DFT results

DFT (PBEsol) predicts that Ag2Br6Ru [R-3, no. 148] has a largest atomic spin magnetic moment of 1.035 μB.
DFT (r2SCAN) gives GeBiS [C2/m] a N(E) within ~0.2 eV of EF of 0.146 states/eV per atom.
PET-OMat-S (machine-learned potential) gives AgRu3Y2 [R-3m, no. 166] an elastic constant C44 of 42.61 GPa, a Hill-averaged Poisson ratio of 0.377, a polycrystalline longitudinal sound velocity of 4.608 km/s, a S-wave velocity of the polycrystalline material of 2.050 km/s and a θD from elastic constants of 260.2 K.
Hartree-Fock gives ordered AgCNTe0.75S0.25 [Pm, no. 6] (+3% biaxial strain in the (001) plane) a median photon energy of the optical transitions of 13.06 eV.
r2SCAN+D3(BJ) predicts that ordered W0.5Mo0.5S2 [Pmmn, no. 59] has a volume per atom of 17.9 A^3/atom.
PET-OMat-S (machine-learned potential) predicts that Ga2AlAs3 [C222] has a volume per atom of 23.7 A^3/atom.
DD-RSH-CAM gives ordered SrSi0.5Ge0.5H6 [R-3m, no. 166] a computed Eg of 2.64 eV.
DFT (PBEsol) gives silicon(IV) sulfide [C2/c, no. 15] an effective mass of electrons of 0.54 mₑ.